First-principles data

r²SCAN + T-matrix run on cubic diamond (C), Cd(C), charge +1, 3 unpaired electrons (remark: not checked against measurements; leaves out scattering by the defect's spin or reorientation) finished: lowest phonon resonance frequency (sharp or broad resonance) in the scattering phase shifts = 5.2 THz
r²SCAN+rVV10 run on (Mg, Ge)-codoped GaN in the rocksalt structure (12.5% and 12.5% of cation sites, respectively), stress-free, one quasi-random Ga36Mg6Ge6N48 cell finished: average effective coordination number of Ga = 5.9, mean bond length at Ga sites = 2.104 Å, average effective coordination number of Ge = 5.9, mean bond length at Ge sites = 2.036 Å, average effective coordination number of Mg = 6.0, mean bond length at Mg sites = 2.175 Å
HSE06 run on alpha-quartz GeO2 [P3121], Y on Ge's site, charge +2, spin 3/2, about C1 symmetry, nucleus: O with 1 Ge at 1.83 Å and 1 Y at 2.27 Å, 2.92 Å from the atom with the most spin (remark: a lower, rearranged state exists; a state with opposed spins is lower; the ground state is unsure) finished: oxygen-17 hyperfine interaction tensor eigenvalue closest to zero = 28.5 MHz, ¹⁷O HFC principal value Aii (second largest in magnitude) = 29.4 MHz, oxygen-17 hyperfine interaction tensor eigenvalue farthest from zero = -101 MHz, core spin-polarisation contribution to A_iso(¹⁷O) = 36.9 MHz
RPBE on r²SCAN geometries run on NbAl3 [I4/mmm], dissolved Ti, rich limits set by the pure elements or spontaneous vacancies, ignoring other compounds (remark: the same calculation in r2SCAN missed its lab check; this route is in doubt) finished: equilibrium Ea for Al-vacancy-assisted diffusion from the ground-state site, Nb-rich = 2.54 eV, equilibrium activation energy for diffusion by the Al vacancy mechanism, relative to its most stable site (Al-rich limit) = 5.09 eV
r²SCAN run on Si dangling bond (backed by three O) with added F near the interface of SiO2 on Si(001) under 1.5% biaxial tension, 3.6 Å into the amorphous SiO2 from interface 2 (remark: one site in one model; the site was built around H, so may be tight; a lower structure may be missing; not checked against measurements) finished: energy of passivation with F2 molecules as the source or sink of atoms (EF midway between the Si VBM and CBM, negative if exothermic) = -6.19 eV, energy of the passivation reaction consuming HF and liberating 1/2 H2, for a Fermi level in the middle of the Si gap (negative values exothermic) = -3.37 eV
optB88-vdW on rev-vdW-DF2 geometries run on bare AlN(10-10) surface, ordered monolayer of the alcohol C10H5F17O (R-OH → RO* + H*, R = 1H,1H,2H,2H-perfluorodecyl, H* on a surface anion) (remark: not checked against measurements; a small difference, which magnifies errors) finished: grafting energy per additional molecule between grafting densities of 2.16 and 2.59 nm⁻² (negative = favourable) = -4.3 eV, grafting energy per additional molecule between grafting densities of 2.59 and 3.24 nm⁻² (negative = favourable) = -4.0 eV
DD-PBE0 on HSE06 geometries run on rutile SnO2 [P42/mnm, no. 136], Zn(Sn)–N(O) center, charge -2, spin 1/2, about C2v symmetry, nucleus: Sn with 6 O at 2.02 to 2.07 Å, 4.72 Å from the atom with the most spin (remark: the isotropic part lacks core polarization) finished: isotropic component of the tin-119 hyperfine tensor = 41.2 MHz, anisotropic part (A∥ − a)/2 of the ¹¹⁹Sn hyperfine interaction = 0.85 MHz
ωB97X-D3(BJ) run on gaseous Ge(NH2)4 finished: permanent dipole moment = 0.00 D
r²SCAN+rVV10 run on van der Waals bilayer of WSSe in AbA BcB registry with the S sides of its two S-W-Se layers facing each other, under a vertical pressure of 1 GPa, sites lettered from the bottom, anions in capitals (remark: not checked against measurements) finished: distance from the top atomic plane of the lower layer to the bottom atomic plane of the upper layer = 2.978 Å, potential step ΔV (upper minus lower vacuum) = -80.5 mV, interlayer C-mode frequency (rigid-layer approximation) = 18.3 cm^-1, interlayer breathing mode of rigid layers = 32.5 cm^-1, energy spacing between the highest and second-highest valence bands at K = 86 meV, site-averaged interlayer electrostatic potential difference φ_upper − φ_lower = -79.7 mV
DD-PBE0 on HSE06 geometries run on zinc-blende GaAs [F-43m], B on Ga's site next to O on As's site, charge 0, spin 1/2, about C3v symmetry, nucleus: O with 3 Ga at 1.99 Å, part of the defect, 3.58 Å from the atom with the most spin (remark: this charge is never the stable one) finished: ¹⁷O hyperfine coupling (Axx + Ayy + Azz)/3 = -49.2 MHz, ¹⁷O anisotropic HFCC A_aniso (A∥ = A_iso + 2A_aniso) = -1.07 MHz, oxygen-17 quadrupole coupling constant (QCC) = 7.41 MHz, Voronoi spin population of the atom = 0.030 electrons
r²SCAN run on a-InGaZnO (In:Ga:Zn = 4:1:1), O atom (bonded to 1 In, 2 Ga and 1 Zn; 3.85 Å from the defect) at interstitial H (charge -1; as a hydroxyl; nearest metals Zn at 2.4 Å, In at 2.6 Å, In at 2.7 Å, In at 3.0 Å and In at 3.3 Å) (remark: such values missed their lab check; a learned potential made the glass; metals trap two of the electrons, and in HSE06 such forms are almost never as stable as charge +1; includes a lasting rearrangement of the glass) finished: C_Q (e²qQ/h) of ¹⁷O = 3.21 MHz, asymmetry parameter of the nuclear quadrupole interaction = 0.70
DD-PBE0 on r²SCAN+rVV10 geometries run on GdScO3 perovskite, (110) film at +2% biaxial strain, space group Pnma (remark: not checked against measurements; 4f levels left out) finished: calculated energy gap = 6.7 eV